With GGA-PBE, we obtain for a Sn-on-As substitution (SnAs) (next to 6 Sb) in LaSb2As3 (Amm2) (16.7% Sn-doped, at a (10-10) biaxial strain of +1.5% (ordered structure's axes)) a density of electronic states g(E) within roughly 0.4 eV on either side of the Fermi level of 0.467 states/eV per atom.

With RPBE, we obtain for a Zr-on-Hf substitution (Zr_{Hf}) (site 1 of 2) in Hf3VN4 (R-3m) (8.33% Zr doping) (remark: doubtful: the cells may differ in a second way, such as a distortion that only some of them made, so their differences needn't come from the stated change) a density of electronic states g(E) within roughly 0.4 eV on either side of the Fermi level of 0.381 states/eV per atom.

Calculations on a Co-on-Fe substitution (CoFe) (14-fold site) in Fe6Al2C (P4/mmm) (1 of 24 replaced) with GGA-PBEsol yield a substitution energy of -0.16 eV.

With GGA-PBEsol, we obtain for a Bi-on-Ge substitution (BiGe) (6-fold site) in ZrSi2-type HfGe2 (5% Bi doping) a density of electronic states g(E) within roughly 0.4 eV on either side of the Fermi level of 0.324 states/eV per atom.

With GGA-PBEsol, we obtain for In4AlGaPAs5 (Cm) an average distance from Ga to its 4 nearest neighbors of 2.467 Å and an average distance from Al to its 4 nearest neighbors of 2.472 Å.

With r²SCAN, we obtain for ThAl2 (Fd-3m) a density of electronic states g(E) within roughly 0.4 eV on either side of the Fermi level of 0.745 states/eV per atom.

With r²SCAN, we obtain for a film, in (100) orientation, of Mg3Zn2O5 (~13 Å thick ({211} of the parent cubic lattice), outermost Zn replaced by Cd) a work function φ of 5.28 eV.

With LDA, we obtain for HgZnSeTe (P3m1) a single-crystal elastic constant C44 of 12.50 GPa, a ν_VRH of 0.384, a longitudinal wave velocity of the polycrystalline aggregate of 3.205 km/s, a S-wave velocity of the polycrystalline material of 1.393 km/s and an elastic Debye temperature θ_D of 154.4 K.

With r²SCAN, we obtain for a W-on-Nb substitution (WNb) in TaNbC (P3m1) (1 of 9 replaced) a substitution energy of 0.78 eV.

With GGA-PBE, we obtain for the (11-20) CdZn3S4 surface (P3m1) (7.8-Å-thick slab) a ⟨d_NN⟩ of 2.323 Å, a separation of the film's two opposite outermost atomic planes of 6.736 Å and a minimum nearest-neighbour distance of 2.264 Å.

Calculations on MoSeTe (P-3m1) with PBE+D3(BJ) yield a V/N of 21.9 A^3/atom.

Measurements on bulk ZrO2 (tetragonal, P42/nmc) find a band gap of 5.8 eV. With HSE06, we obtain for the (100) t-ZrO2 surface (3.6-Å-thick slab) a theoretical bandgap of 5.12 eV.

Calculations on Zr4NiPd3Sn4 (P-43m) with GGA-PBE yield a V/N of 21.2 A^3/atom.

Calculations on a neutral Al vacancy (next to 2 As and 2 Sb) in Al3AsSb2 (Imm2) (30-atom cell) with LDA yield a mean radial displacement of the defect's first coordination shell (positive outward) of -0.257 Å and a max. displacement of host atoms of 0.347 Å.

With LDA, we obtain for a 2D form of Sn2S3Se an IP of 6.25 eV.

Calculations on a neutral Bi vacancy (next to 6 S) in Bi2Sb2S3Te3 (Cm) (30-atom cell, from the pure elements) with r2SCAN+D3(BJ) yield a formation enthalpy of 2.56 eV.